First-principles data

formula & space group & theory & ω$_p$ [eV] & rms band velocity at the Fermi level [×10⁵ m/s] & ρ$_{0λ}$ product [×10⁻¹⁶ Ω m²] \\
\hline
cubic SnRhMg & F$\bar{4}$3m, #216 & r²SCAN & 6.93 & 8.24 & 8.96 \\